[PBEsol] tetragonal KNaMnH6 (space group P4_2/mmc): me* = 1.58 m_0
[B3PW91] orthorhombic ordered MgTe0.2Se0.8 (space group Immm), (100)-plane biaxial strain: +2%: theoretical band-gap energy = 1.85 eV
[HSEsol] trigonal Hf6N6TeS2 (space group P-31m): theoretical band-gap energy = 1.29 eV
[PBEsol] tetragonal Sr2Pd3ZnGe4 (space group P-4m2), ε_[001] = -1%, uniaxial: atomic volume = 19.3 Å³/atom
[r2SCAN] orthorhombic K2Ga2O2TeS (space group Pmm2): a-axis lattice constant = 3.343 angstrom, cell length b = 4.005 angstrom, c-axis length = 13.77 angstrom, density ρ = 3.686 g/cm³, mean nearest-neighbour (NN) spacing = 2.235 angstrom
[LDA] YSc2Ge4 (space group Immm): N(E) within ~0.2 eV of EF = 0.375 states/eV per atom
[r2SCAN] HgMg2Te3 (space group Imm2): me* = 0.16 m_0
[HISS] monoclinic Ti4CoNiAl5 (space group Pm), (010)-plane biaxial strain: -1%: atomic volume = 14.8 Å³/atom
[PBEsol] monoclinic GaAlBP3 (space group Cm) (remark: without LO-TO splitting): maximum zone-center phonon frequency (no LO-TO splitting) = 690 cm^-1
[vdW-DF] hexagonal La3MnAlS7 (space group P6_3), spin-paired calculation (remark: doubtful: it includes the strain energy of another functional's geometry): E − EFM (FM-initialized reference) = 1206 meV per Mn atom
[TM] orthorhombic CeSn (space group Cmcm), keeping the CeGa lattice: magnetization M = 0.31 μ_B/atom
[HSE06] tetragonal K2MgCl2Br2 (space group I4/mmm): theoretical minimum direct band gap = 5.759 eV
[r2SCAN] double perovskite Sr2YTaO6, at a pressure of 8 GPa: longest Sr bond length in the first coordination shell = 2.873 angstrom, relative volume change = -4.674 %
[rev-vdW-DF2] Zn2CrS4 (space group Fmm2): largest atomic spin magnetic moment = 1.912 Bohr magnetons
[PET-OMat-S (machine-learned potential)] CaRu4Sb12 (space group Im-3) (remark: without LO-TO splitting): maximum zone-center phonon frequency (no LO-TO splitting) = 210 cm^-1
[HSE06] Ru3Mo4 (space group I4/mmm), on the lattice of W3Mo4: N(E) within ~0.2 eV of EF = 0.774 states/eV per atom